DFT results

Q: What does harmonic transition-state theory on optB88-vdW//rev-vdW-DF2 give for the reaction Mo((CH3)3CN)2(N(CH3)2)2* → Mo((CH3)3CN)2(N(CH3)2)* + N(CH3)2* on Mo(110) precovered with 14.3 Zn per nm² (1.75 nm² cell) (remark: the same calculation in rev-vdW-DF2 missed its lab check on clean surfaces' barriers; DFT didn't follow the whole path; may be too fast, as any rise to the separated fragments isn't counted)?
A: The 200 °C forward rate constant, log10(k/s⁻¹) is 6.6, the 300 °C forward rate constant, log10(k/s⁻¹) is 7.9, the 400 °C forward rate constant, log10(k/s⁻¹) is 8.7 and the base-10 logarithm of the reactive sticking coefficient at 300 °C is -2.6.

Task: estimate the harmonic transition-state theory on optB88-vdW//rev-vdW-DF2 result for the reaction Al(N(CH3)2)(iPr-amd)* → Al(iPr-amd)* + N(CH3)2* on Al/Cu-terminated η2-CuAl(001) (axes b < c < a) (iPr-amd: N,N'-diisopropylacetamidinate) (remark: the same calculation in rev-vdW-DF2 missed its lab check on barriers).
Answer: 200 °C forward rate constant, log10(k/s⁻¹) 3.6, 300 °C forward rate constant, log10(k/s⁻¹) 5.5, 400 °C forward rate constant, log10(k/s⁻¹) 6.8 and log₁₀(k_−1/s⁻¹), reverse step, per site with θ = 1 for each reacting adsorbate, T = 300 °C 9.2

Q: What does harmonic transition-state theory on rev-vdW-DF2 give for the reaction HI* → H* + I* on Rh(111) precovered with 1.3 hfac per nm² (1.57 nm² cell, hfac: hexafluoroacetylacetonate) (remark: this method missed its lab check on clean surfaces' barriers; the saddle is mainly another motion than the bond's breaking)?
A: The 200 °C forward rate constant, log10(k/s⁻¹) is 12.7, the 300 °C forward rate constant, log10(k/s⁻¹) is 12.7, the 400 °C forward rate constant, log10(k/s⁻¹) is 12.8 and the log₁₀(k_−1/s⁻¹), reverse step, per site with θ = 1 for each reacting adsorbate, T = 300 °C is -2.9.

Q: What does harmonic transition-state theory on RPBE//rev-vdW-DF2 give for the reaction Ru(Me-amd)2(CO)2* → Ru(CH3NC(CH3)NCH2)(Me-amd)(CO)2* + H* on Ru(0001) precovered with 3.8 NH per nm² (1.59 nm² cell, Me-amd: N,N'-dimethylacetamidinate) (remark: may be too fast, as any rise to the separated fragments isn't counted; the reactant is unbound in this method, so this means little)?
A: The 200 °C forward rate constant, log10(k/s⁻¹) is 8.0, the 300 °C forward rate constant, log10(k/s⁻¹) is 8.9 and the 400 °C forward rate constant, log10(k/s⁻¹) is 9.5.

Task: estimate the harmonic transition-state theory on RPBE//rev-vdW-DF2 result for the decomposition of surface-bound CH3CH2I to surface-bound CH2CH2I and H on Ir(111) with 4.8 coadsorbed I atoms per nm² (1.03 nm² cell) (remark: the layer rearranges into a higher form than its reference, and a lower one may exist; the reactant is unbound in this method, so this means little).
Answer: 200 °C forward rate constant, log10(k/s⁻¹) -1.2, 300 °C forward rate constant, log10(k/s⁻¹) 1.1 and 400 °C forward rate constant, log10(k/s⁻¹) 2.8

Q: What does harmonic transition-state theory on r2SCAN+rVV10//rev-vdW-DF2 give for the reaction Mo((CH3)3CN)2(N(CH3)2)2* → Mo(CH3C(CH2)(CH3)N)((CH3)3CN)(N(CH3)2)2* + H* on Si-terminated tetragonal MoSi2(112) precovered with 19.4 Mo per nm² (1.65 nm² cell) (remark: the same calculation in rev-vdW-DF2 missed its lab check on clean surfaces' barriers; an adsorbed state may be short-lived; may be too fast, as any rise to the separated fragments isn't counted)?
A: The 200 °C forward rate constant, log10(k/s⁻¹) is 8.0, the 300 °C forward rate constant, log10(k/s⁻¹) is 8.9 and the 400 °C forward rate constant, log10(k/s⁻¹) is 9.6.

Q: What does harmonic transition-state theory on rev-vdW-DF2 give for the reaction Al(CH3)2* → Al(CH3)* + CH3* on Al-terminated NiAl(100) (remark: this method missed its lab check on barriers)?
A: The 200 °C forward rate constant, log10(k/s⁻¹) is 11.9, the 300 °C forward rate constant, log10(k/s⁻¹) is 12.0, the 400 °C forward rate constant, log10(k/s⁻¹) is 12.1 and the log₁₀(k_−1/s⁻¹), reverse step, per site with θ = 1 for each reacting adsorbate, T = 300 °C is 4.0.

Task: estimate the harmonic transition-state theory on rev-vdW-DF2 result for Al(CH3CH(CH2)CH3)F* decomposition to AlF* and CH3CH(CH2)CH3* on the Al termination of Ni2Al3(10-11) (remark: this method missed its lab check on barriers).
Answer: 200 °C forward rate constant, log10(k/s⁻¹) 5.4, 300 °C forward rate constant, log10(k/s⁻¹) 6.6, 400 °C forward rate constant, log10(k/s⁻¹) 7.5 and log₁₀(k_−1/s⁻¹), reverse step, per site with θ = 1 for each reacting adsorbate, T = 300 °C 3.2

Task: estimate the harmonic transition-state theory on RPBE//rev-vdW-DF2 result for the reaction TiF4* → TiF3* + F* on Al-terminated γ-TiAl(110) precovered with 3.7 CH3CH(CH2)CH3 per nm² (1.37 nm² cell) (remark: the surface itself rearranges; may include a further rebuilding of the surface; may be too fast, as any rise to the separated fragments isn't counted).
Answer: 200 °C forward rate constant, log10(k/s⁻¹) 2.1, 300 °C forward rate constant, log10(k/s⁻¹) 4.1 and 400 °C forward rate constant, log10(k/s⁻¹) 5.4

Task: estimate the harmonic transition-state theory on optB88-vdW//rev-vdW-DF2 result for the decomposition of SiHCl3* into SiCl3* and H* over Si-terminated C54 TiSi2(111) with C6H6 preadsorbed at 1.7 × 10¹⁴ cm⁻² (1.82 nm² cell) (remark: the same calculation in rev-vdW-DF2 missed its lab check on clean surfaces' barriers; an adsorbed state may be short-lived; no saddle, as the path falls straight to the products; may be too fast, as any rise to the separated fragments isn't counted).
Answer: 200 °C forward rate constant, log10(k/s⁻¹) 11.9, 300 °C forward rate constant, log10(k/s⁻¹) 11.9 and 400 °C forward rate constant, log10(k/s⁻¹) 12.0

Q: What does harmonic transition-state theory on optB88-vdW//rev-vdW-DF2 give for the reaction CHCHCCHCH2CHC* + O* → CCHCH2CHCCHC* + OH* on Pt(111) (remark: the same calculation in rev-vdW-DF2 missed its lab check on barriers)?
A: The log10 of the site-normalized forward rate constant in s⁻¹ at unit coverages, 200 °C is -2.8, the log10 of the site-normalized forward rate constant in s⁻¹ at unit coverages, 300 °C is 0.0, the log10 of the site-normalized forward rate constant in s⁻¹ at unit coverages, 400 °C is 2.0 and the log₁₀(k_−1/s⁻¹), reverse step, per site with θ = 1 for each reacting adsorbate, T = 300 °C is 2.2.

Q: What does harmonic transition-state theory on r2SCAN+rVV10//rev-vdW-DF2 give for Cl–H bond cleavage in adsorbed HCl, leaving Cl* and H*, on Ti5Si3(0001) with mixed Si/Ti termination (remark: the same calculation in rev-vdW-DF2 missed its lab check on barriers; run without spin, with rev-vdW-DF2's change with spin added; the program warned about an electronic state; the saddle is mainly another motion than the bond's breaking)?
A: The 200 °C forward rate constant, log10(k/s⁻¹) is 12.8, the 300 °C forward rate constant, log10(k/s⁻¹) is 12.8, the 400 °C forward rate constant, log10(k/s⁻¹) is 12.8, the log₁₀(k_−1/s⁻¹), reverse step, per site with θ = 1 for each reacting adsorbate, T = 300 °C is -19.7 and the base-10 logarithm of the reactive sticking coefficient at 300 °C is 0.0.

Task: estimate the harmonic transition-state theory on rev-vdW-DF2 result for CH3C(CH3)NH(a) → CH3C(CH2)NH(a) + H(a) on HfN(100)-Hf/N (remark: this method missed its lab check on barriers; the barrier may be far too high, as the path may not begin at the reactant's lowest pose).
Answer: 200 °C forward rate constant, log10(k/s⁻¹) 4.1, 300 °C forward rate constant, log10(k/s⁻¹) 5.8, 400 °C forward rate constant, log10(k/s⁻¹) 7.0, log₁₀(k_−1/s⁻¹), reverse step, per site with θ = 1 for each reacting adsorbate, T = 300 °C 0.3 and base-10 logarithm of the reactive sticking coefficient at 300 °C 0.0

Q: What does harmonic transition-state theory on optB88-vdW//rev-vdW-DF2 give for the reaction Al(CH3CH(CH2)CH3)3* → Al(CH3CH(CH2)CH3)2* + CH3CH(CH2)CH3* on Al-terminated θ-CuAl2(001) (remark: the same calculation in rev-vdW-DF2 missed its lab check on barriers; no saddle, as the path falls straight to the products)?
A: The 200 °C forward rate constant, log10(k/s⁻¹) is 8.6, the 300 °C forward rate constant, log10(k/s⁻¹) is 9.2, the 400 °C forward rate constant, log10(k/s⁻¹) is 9.6 and the log₁₀(k_−1/s⁻¹), reverse step, per site with θ = 1 for each reacting adsorbate, T = 300 °C is 5.8.

Task: estimate the harmonic transition-state theory on r2SCAN+rVV10//rev-vdW-DF2 result for the reaction CH3OH* → CH3* + OH* on Si-terminated HfSi(210) (axes b < c < a) (remark: the same calculation in rev-vdW-DF2 missed its lab check on barriers).
Answer: 200 °C forward rate constant, log10(k/s⁻¹) 1.2, 300 °C forward rate constant, log10(k/s⁻¹) 3.5, 400 °C forward rate constant, log10(k/s⁻¹) 5.2, log₁₀(k_−1/s⁻¹), reverse step, per site with θ = 1 for each reacting adsorbate, T = 300 °C -4.7 and base-10 logarithm of the reactive sticking coefficient at 300 °C -1.9

Task: estimate the harmonic transition-state theory on optB88-vdW//rev-vdW-DF2 result for the reaction NiCp(NO)* → Ni(Cp)* + NO* on Ni-terminated δ-Ni2Si(100) (axes b < a < c) precovered with 13.4 Si per nm² (1.05 nm² cell) (remark: the same calculation in rev-vdW-DF2 missed its lab check on clean surfaces' barriers; an adsorbed state may be short-lived; may be too fast, as any rise to the separated fragments isn't counted).
Answer: 200 °C forward rate constant, log10(k/s⁻¹) 6.1, 300 °C forward rate constant, log10(k/s⁻¹) 7.3 and 400 °C forward rate constant, log10(k/s⁻¹) 8.2

Task: estimate the harmonic transition-state theory on optB88-vdW//rev-vdW-DF2 result for the reaction CH3C(N)NCH2O* + O* → CH3C(N)NCHO* + OH* on Cu(111) (remark: the same calculation in rev-vdW-DF2 missed its lab check on barriers).
Answer: log10 of the site-normalized forward rate constant in s⁻¹ at unit coverages, 200 °C 4.8, log10 of the site-normalized forward rate constant in s⁻¹ at unit coverages, 300 °C 6.2, log10 of the site-normalized forward rate constant in s⁻¹ at unit coverages, 400 °C 7.2 and log₁₀(k_−1/s⁻¹), reverse step, per site with θ = 1 for each reacting adsorbate, T = 300 °C -3.2

Q: What does harmonic transition-state theory on rev-vdW-DF2 give for AlClF(a) → AlCl(a) + F(a) on RuAl(110)-Al/Ru (remark: this method missed its lab check on barriers)?
A: The 200 °C forward rate constant, log10(k/s⁻¹) is 6.4, the 300 °C forward rate constant, log10(k/s⁻¹) is 7.5, the 400 °C forward rate constant, log10(k/s⁻¹) is 8.3 and the log₁₀(k_−1/s⁻¹), reverse step, per site with θ = 1 for each reacting adsorbate, T = 300 °C is 12.4.

Task: estimate the harmonic transition-state theory on r2SCAN+rVV10//rev-vdW-DF2 result for WBr5* + AlH2* → WBr4* + AlH2Br* on W(110) (remark: the same calculation in rev-vdW-DF2 missed its lab check on barriers; the path may rise further; a much lower path may exist; only an estimate, as no saddle converged; further bonds break past the saddle).
Answer: log10 of the site-normalized forward rate constant in s⁻¹ at unit coverages, 200 °C -27.1, log10 of the site-normalized forward rate constant in s⁻¹ at unit coverages, 300 °C -20.1, log10 of the site-normalized forward rate constant in s⁻¹ at unit coverages, 400 °C -15.1 and log₁₀(k_−1/s⁻¹), reverse step, per site with θ = 1 for each reacting adsorbate, T = 300 °C -29.3

Q: What does harmonic transition-state theory on optB88-vdW//rev-vdW-DF2 give for the reaction HF* → F* + H* on Co/Si-terminated CoSi2(110) (remark: the same calculation in rev-vdW-DF2 missed its lab check on barriers)?
A: The 200 °C forward rate constant, log10(k/s⁻¹) is 8.5, the 300 °C forward rate constant, log10(k/s⁻¹) is 9.0, the 400 °C forward rate constant, log10(k/s⁻¹) is 9.3, the log₁₀(k_−1/s⁻¹), reverse step, per site with θ = 1 for each reacting adsorbate, T = 300 °C is -0.9 and the base-10 logarithm of the reactive sticking coefficient at 300 °C is -2.9.

Task: estimate the harmonic transition-state theory on r2SCAN+rVV10//rev-vdW-DF2 result for the reaction Co(CH2CHCH2)(CO)3* → Co(CO)3* + CH2CHCH2* on Co/Si-terminated CoSi(100) precovered with 6.4 Cl per nm² (1.56 nm² cell) (remark: the same calculation in rev-vdW-DF2 missed its lab check on clean surfaces' barriers; the surface itself rearranges; the energy of spin polarization is rev-vdW-DF2's; the layer rearranges into a higher form than its reference, and a lower one may exist; only an estimate, as no saddle converged; the slab's lower magnetic state isn't used; may be too fast, as any rise to the separated fragments isn't counted).
Answer: 200 °C forward rate constant, log10(k/s⁻¹) -5.6, 300 °C forward rate constant, log10(k/s⁻¹) -2.2, 400 °C forward rate constant, log10(k/s⁻¹) 0.3 and log10 of the reactive sticking coefficient at 300 °C, neglecting site blocking by the layer -16.3

Task: estimate the harmonic transition-state theory on r2SCAN+rVV10//rev-vdW-DF2 result for H2* + Cl* → HCl* + H* on Ni/Si-terminated NiSi(111) with a Cl precoverage of 6.9 per nm² (1.16 nm² cell) (remark: the same calculation in rev-vdW-DF2 missed its lab check on clean surfaces' barriers; the layer rearranges into a higher form than its reference, and a lower one may exist).
Answer: log10 of the site-normalized forward rate constant in s⁻¹ at unit coverages, 200 °C 0.3, log10 of the site-normalized forward rate constant in s⁻¹ at unit coverages, 300 °C 1.9, log10 of the site-normalized forward rate constant in s⁻¹ at unit coverages, 400 °C 3.0 and log₁₀(k_−1/s⁻¹), reverse step, per site with θ = 1 for each reacting adsorbate, T = 300 °C 8.2

Task: estimate the harmonic transition-state theory on r2SCAN+rVV10//rev-vdW-DF2 result for the reaction SiH3N(CH3)2* → N(CH3)2* + SiH3* on Si-terminated PtSi(011) (axes b < a < c) precovered with 3.8 CH2CHCH2 per nm² (1.58 nm² cell) (remark: the same calculation in rev-vdW-DF2 missed its lab check on clean surfaces' barriers; may be too fast, as any rise to the separated fragments isn't counted).
Answer: 200 °C forward rate constant, log10(k/s⁻¹) 6.8, 300 °C forward rate constant, log10(k/s⁻¹) 7.3 and 400 °C forward rate constant, log10(k/s⁻¹) 7.7

Q: What does harmonic transition-state theory on optB88-vdW//rev-vdW-DF2 give for the reaction RuF5* + H* → RuF4* + HF* on Ru/Si-terminated CsCl-type RuSi(110) precovered with 10.3 H per nm² (0.97 nm² cell) (remark: the same calculation in rev-vdW-DF2 missed its lab check on clean surfaces' barriers; the layer rearranges into a higher form than its reference, and a lower one may exist; it may split as it lands; an adsorbed state may be short-lived; the barrier may be far too high, as the path may not begin at the reactant's lowest pose; the surface itself rearranges; a lower path, on which other bonds change too, may exist; may be too fast, as any rise to the separated fragments isn't counted)?
A: The log10 of the site-normalized forward rate constant in s⁻¹ at unit coverages, 200 °C is -17.4, the log10 of the site-normalized forward rate constant in s⁻¹ at unit coverages, 300 °C is -12.3 and the log10 of the site-normalized forward rate constant in s⁻¹ at unit coverages, 400 °C is -8.7.